Computed values

DFT-r2SCAN run on nitrogen vacancy near the Si4O5N2/Si(001) interface, 2.1 Å into the amorphous Si4O5N2 from interface 1, at a site bonded to 3 Si, Fermi level at the VBM of Si, against N2 molecules (remark: one site in one model; the defect moves or rebonds away from this site; not checked against measurements) finished: E_f (q = +1) = 3.48 eV
HSE06 on r²SCAN geometries run on amorphous In-Ga-Zn-O (In:Ga:Zn = 1:3:6), O atom (bonded to 1 In, 1 Ga and 2 Zn; 2.73 Å from the defect) at interstitial H (charge -1; as H on metal; nearest metals Zn at 1.7 Å, In at 1.8 Å, In at 2.7 Å, Zn at 3.3 Å and In at 3.4 Å) (remark: such values missed their lab check; a learned potential made the glass; usually not the lowest form at this charge) finished: ¹⁷O quadrupole coupling C_Q (eQV_zz/h) = -3.64 MHz
r²SCAN-D4//ωB97X-D3(BJ) run on gas-phase dissociative ionization e⁻ + TeH(OSiMe3) → TeH⁺ + OSiMe3 + 2 e⁻ (remark: not checked against measurements) finished: minimum energy thermochemically required for the reaction at 0 K = 11.51 eV
ωB97X-D3(BJ) run on gas-phase protolysis MoO2Cl2 + HN(CH3)2 → MoO2(N(CH3)2)Cl + HCl finished: molar reaction entropy ΔrS at T = 298 K and p = 1 bar = -18.9 J/(mol K), zero-point energy correction to the reaction enthalpy = -12.5 kJ/mol
HSE06 on r²SCAN geometries run on amorphous In-Ga-Zn-O (In:Ga:Zn = 1:2:1), O atom (bonded to 1 In, 1 Ga and 1 Zn; 3.20 Å from the defect) at an O vacancy (charge 0; the missing O was bonded to 3 In; nearest metals In at 1.8 Å, In at 2.0 Å, In at 2.6 Å, Ga at 3.4 Å and Ga at 4.0 Å) (remark: such values missed their lab check; a learned potential made the glass; includes a lasting rearrangement of the glass) finished: ¹⁷O quadrupole coupling C_Q (eQV_zz/h) = 5.39 MHz
r²SCAN molecular dynamics run on Si3N4, N PKA, β-Si3N4 structure, off the threefold axes, bonded to 3 Si, 182-atom cell at 0 K, kicked along [0.1 -0.05 -0.05 1], 38° from pointing at a bonded neighbour, on a line that passes 1.1 Å from the Si atom 1.4 Å ahead, one trajectory after a recoil of 20.6 eV finished: final N_vac(N) = 1, final N_vac(Si) = 0.00, final N_int + N_off-site + N_antisite = 2, number of same-species replacements = 0.00, final distance of the primary recoil atom from its original lattice site = 3.7 angstrom
HSEsol run on ZnGaInO4 (P2/m, monoclinic), Zn-Ga pair (Zn_Ga–Ga_Zn), with its cations ordered, in its lowest form at each charge (remark: its two charges lie on unlike sites or axes; not checked against measurements) finished: donor level (+1/0) above Ev = 0.14 eV, dε(+1/0)/dP, referenced to the VBM = -11 meV/GPa, ∂(E_CBM − ε(+1/0))/∂P = 34 meV/GPa
HSE06 (relaxed in HSE06) run on V_O defect in amorphous In-Ga-Zn oxide, In/Ga/Zn = 2/1/2, 161-atom sample no. 1, Fermi level at the conduction band minimum, against ½O2 (remark: a learned potential made the glass; not checked against measurements; corrected for the glass's own relaxation) finished: formation plus migration energy for long-range diffusion, from the lowest-energy site, charge state +2 = 2.94 eV
HSE06 on r²SCAN geometries run on Si (Fd-3m, cubic), fluorine interstitial at the Lomer edge dislocation, Burgers vector 1/2⟨110⟩, line along ⟨110⟩, glide plane (001), core structure: 5/7 ring, one defect per 15.4 Å of line (remark: not checked against measurements; the crystal between the cell's cores is strongly sheared) finished: equilibrium charge state q at the dislocation core for EF = E_VBM + Eg/2 = 1 e, ground-state charge of the defect in bulk material away from the dislocation, EF at the middle of the band gap = 1 e, +1/-1 charge-state transition energy at the dislocation core, referenced to the bulk valence band edge = 0.72 eV, ε(+1/-1) − E_VBM in the bulk = 0.83 eV
scalar-relativistic LDA run on an isolated pair of neutral Zn and Lu atoms, lowest electronic state found, relative to the separate atoms (remark: not checked against measurements) finished: two-body interaction energy at 0.8 Å separation = 416.3 eV, two-body interaction energy at 0.9 Å separation = 247.4 eV, two-body interaction energy at 1 Å separation = 152.5 eV, two-body interaction energy at 1.1 Å separation = 95.87 eV, two-body interaction energy at 1.2 Å separation = 60.89 eV, two-body interaction energy at 1.3 Å separation = 39.16 eV
r²SCAN+rVV10 run on initially bare AlN(10-10) with 6.5 N per nm² removed and 3 F put in place of each, 0.93 nm² cell (remark: a rebuilt layer, which a real surface needn't reach) finished: broken backbonds per supercell = 2
transition-state theory on r²SCAN+rVV10 run on clean (110) surface of RuAl, etch step CCl4(g) → CCl3 (on 1 Ru) + Cl (on 1 Ru), where the CCl3 is held only through its Cl, with no bond from its C to the surface (CCl4 breaking its C-Cl bond), 1.00 nm² cell (remark: not checked against measurements; r2SCAN+rVV10's magnetism here may be an artefact) finished: log10 of the rate coefficient in s⁻¹ for crossing the activation barrier from the adsorbed state, 25 °C = 10.6, log10 of the rate coefficient in s⁻¹ for crossing the activation barrier from the adsorbed state, 250 °C = 11.8
r²SCAN+rVV10 run on oxygen-deficient antipolar Pbca Hf0.5Zr0.5O2 with cation fractions of 6.25% La and 3.12% Ge compensated by vacancies at 1.56% of the oxygen positions, stress-free, one quasi-random Zr15Hf14La2GeO63 cell finished: mean net Bader charge of La = 2.14 e, mean net Bader charge of Hf = 2.72 e, mean net Bader charge of Zr = 2.69 e, mean net Bader charge of Ge = 2.49 e, mean net Bader charge of O = -1.35 e
DFT-r2SCAN run on amorphous In-Ga-Zn-O (In:Ga:Zn = 5:1:6), In atom (bonded to 5 O; 2.93 Å from the defect) at interstitial H (charge +1; as a hydroxyl; nearest metals Zn at 2.4 Å, Zn at 2.4 Å, In at 2.5 Å, Zn at 2.8 Å and In at 2.9 Å) (remark: such values missed their lab check, which had only other elements; a learned potential made the glass) finished: ¹¹⁵In quadrupolar coupling constant C_Q = 233 MHz, quadrupole asymmetry parameter η = 0.80
HSE06 (partly with r²SCAN force constants) + T-matrix and Boltzmann transport run on zinc-blende GaP (F-43m), Cl on P's site, charge +2, no free-carrier scattering, 1e20 defects/cm³ (remark: the same calculation in r2SCAN missed its lab check on dopants that give free carriers) finished: lattice thermal conductivity at 300 K with defect scattering from the mass difference only = 113 W m⁻¹ K⁻¹
DFT-HSE06 run on sinoite (Si2N2O), B dopant on a Si site (B_Si), in its lowest form at each charge (remark: not checked against measurements) finished: relaxation volume for q = -1, EF at the VBM = -7.0 Å³, relaxation volume (charge state -1, electron reservoir at the CBM) = -16.3 Å³, dE_f/dε_∥ ((001) biaxial strain, tension positive, charge state -1, EF = E_VBM) = 106 meV/%, linear coefficient of E_f(ε) for uniaxial stress in the [100] direction, ε > 0 in tension, charge state -1, εF at the VBM = 26 meV/%
r²SCAN+rVV10 run on amorphous SiCN:H with a hydrogen content of 39 at.% (simulation cell Si36N22C28H54), one Ar atom, at one cell's lowest site, centred 2.23 Å from the nearest atom of the undisturbed glass, closest contact Ar to H 2.72 Å (remark: not checked against measurements; the glass is a bond-switching model) finished: solution energy (relative to the free gas, negative if bound) = -0.15 eV, change in zero-point energy on dissolution = 0.01 eV
LAK on r²SCAN geometries run on amorphous In-Ga-Zn-O (In:Ga:Zn = 1:4:1), O atom (of a hydroxyl; neighbours In at 2.16 Å (which has 6 O), In at 2.45 Å (6 O); H at 0.970 Å; 0.97 Å from the defect) at interstitial H (charge +1; as a hydroxyl; nearest metals In at 2.5 Å, In at 2.7 Å, Ga at 3.0 Å, In at 3.2 Å and In at 3.3 Å) (remark: such values missed their lab check; a learned potential made the glass; the sign means little, as η is near 1) finished: ¹⁷O quadrupole coupling C_Q (eQV_zz/h) = -6.61 MHz, quadrupole asymmetry parameter η = 0.94
r²SCAN with semicore states run on amorphous In-Ga-Zn-O (In:Ga:Zn = 4:2:3), O atom (bonded to 2 In and 1 Ga at 1.84 to 2.17 Å), defect-free, quenched sample 6 (remark: such values missed their lab check; a learned potential made the glass) finished: ¹⁷O quadrupole coupling C_Q (eQV_zz/h) = -3.63 MHz
HSE06-D3(BJ)//r²SCAN+rVV10 run on bulk CoCl2 crystal (R-3m), etch reaction CoCl2(s) + HBr(g) → CoClBr(g) + HCl(g) (remark: only r2SCAN+rVV10 has a lab check's verdict) finished: ΔE_rxn per atom removed (overall reaction) = 2.21 eV
ωB97X-D3(BJ) run on protonolysis reaction TiCl4 + (CH3)3CNH2 → Ti((CH3)3CNH)Cl3 + HCl in the gas phase finished: r_Ti–N (new bond in product 1) = 1.82 angstrom, Mayer bond order of the first product's new titanium–nitrogen bond = 1.28, Hirshfeld charge of Ti in the first product = 0.44 e, length of the new hydrogen–chlorine bond in the second reaction product = 1.28 angstrom, Mayer bond order (MBO) of the newly formed H–Cl bond in the second product = 0.99
r²SCAN+rVV10 run on polar orthorhombic (Pca21) ZrO2 with Zn on 9.38% of the cation sites and compensating vacancies on 4.69% of the O sites, stress-free, one quasi-random Zr29Zn3O61 cell, uniform polarization reversal with oxygen crossing the cation planes, through Pbcm finished: transition-state volume per cation = 33.40 Å³, computed energy gap (at the transition state) = 3.5 eV
ωB97M-V//r²SCAN+rVV10 run on (0001) LaF3 surface, reaction La* + 3 F* + Hacac(g) → La vacancy + LaF2(acac)(g) + HF(g) at a top La atom (originally bonded to 9 F), 1.33 nm² cell (remark: r2SCAN+rVV10 missed its lab check on which materials etch) finished: ΔE_rxn per atom removed (overall reaction) = 5.96 eV
DFT-r2SCAN run on vacancy-compensated Dy-doped ZrO2 in the antipolar Pbca structure, 6.25% Dy on cation sites, 1.56% V_O on O sites, stress-free, one quasi-random Zr30Dy2O63 cell (remark: not checked against measurements) finished: pseudocubic lattice parameter, shortest axis = 5.063 angstrom, pseudocubic lattice parameter bpc, with apc ≤ bpc ≤ cpc = 5.128 angstrom, long-axis lattice parameter of the pseudocubic cell = 5.283 angstrom